Formula	Space group	Functional	Remark	net spin moment [Bohr magnetons per atom]
As2Te3	C2	r2SCAN+rVV10	-	0.0
Ca₂Bi₁₂Se₇S₁₄	R3̄	r2SCAN+rVV10	-	0.0
PtGaSe	Pmn21	r2SCAN	-	0.0
Be₄TaN₄	P6₃/mmc	r2SCAN	-	0.0
AgW₁₃Te₄Se₂₂	R3	r2SCAN+rVV10	-	0.0
HfMo₆S₁₄Cl₁₂	C2/m	r2SCAN+D4	-	0.0
rock-salt niobium nitride	-	r2SCAN	-	0.0
TiPd7I	P-1	r2SCAN+rVV10	-	0.0
WAl₂	Immm	r2SCAN	-	0.0
BiIn15Se8S16	Cm	HSEsol	-	0.0
LiRhP₂O₇	P2₁	r2SCAN+D4	-	0.0
CuGePSe	R3m	r2SCAN	-	0.0
Co₃RuPd₂	R3m	r2SCAN	the magnetic order is undecided	0.2
GaAl3N4	Pmn21	r2SCAN	-	0.0
Sr₂Al₇Ge	P4/mmm	r2SCAN	-	0.0
HfSn2O6	Cmmm	r2SCAN	-	0.0
Gd12Ga4O23	Pm	r2SCAN	the magnetic order is undecided	0.7
CsBe8Hf8Te8	P2/m	r2SCAN+rVV10	-	0.0
NaWS3	P-1	r2SCAN+rVV10	-	0.0
V₃Re₃OsGe	R3̄m	r2SCAN	-	0.0
ScClF₂	Cmcm	HSE06+D3	-	0.0
ScZr₃C₃Br₂	P2₁/m	r2SCAN	-	0.0
UO₂(SeO₃) (uranyl selenite)	P2₁/m	r2SCAN+D4	-	0.0
LuSc2P3	P-3m1	r2SCAN	-	0.0
Al₃SbBr₆	P2₁	r2SCAN+rVV10	-	0.0
Li₄Bi₃SbSe₈	P3m1	r2SCAN+rVV10	-	0.0
Na3Dy4Cu24PdO32	Cm	r2SCAN+U	4f moments left out	0.0
Cu2MgI4	I-42m	r2SCAN+rVV10	-	0.0
Zr₂NbC₃	Immm	r2SCAN	-	0.0
K₁₆Mg₁₅AlTe₁₆SCl₁₅	P1	r2SCAN+rVV10	-	0.0
FeIrAl₂	Fm3̄m	r2SCAN	-	0.0
Cd₃BeS₄	I4̄2m	r2SCAN	-	0.0